First-principles data

Within HSE06, orthorhombic gold scandium tin telluride (AuScSnTe3) in Cmcm is found to have a computed band gap including spin-orbit coupling of 0.00 eV.

Within r2SCAN+rVV10, tetragonal rubidium americium sulfide (RbAmS4) in P4/nbm is found to have a computed band gap including spin-orbit coupling of 0.11 eV.